Simulation summary

| Crystal | Space group | System | Functional | Remark | Result |
|---|---|---|---|---|---|
| ZrSiO$_4$ | - | H$_\text{i}$ migration, zircon-type, q=-1 | CCSD(T) embedded in RPA+ | this method missed its lab check | migration barrier (in all three dimensions) 0.35 eV |
| SiGe | F-43m | Hf migration by the interstitial mechanism, ordered zinc-blende, charge +1, unpaired electrons: 3 | r2SCAN | If the spin changes on the way, to 1 unpaired electrons, the barrier in r2SCAN could be as low as 1.88 eV; If the spin changes on the way, to 1 unpaired electrons, the barrier in HSE06 could be as low as 1.95 eV | migration barrier (in all three dimensions) 2.15 eV |
| ZnO | P6$_3$mc, hexagonal | Ru$_\text{i}$ migration, wurtzite, q=+3, unpaired electrons: 1 | HSE06 | The search reached its limit of time before it had tried every likely hop, so a lower path is likelier than usual | migration barrier (in all three dimensions) 1.52 eV |
| Y$_2$O$_3$ | Ia-3, cubic | hafnium–vacancy pair moving on the yttrium sublattice, bixbyite, q=-2 | r2SCAN | - | migration barrier (in all three dimensions) 3.47 eV; top of the highest hop in which the guest moves 3.47 eV |